LaF [P42/mmc]; r2SCAN; volume per atom: 23.9 Å³ per atom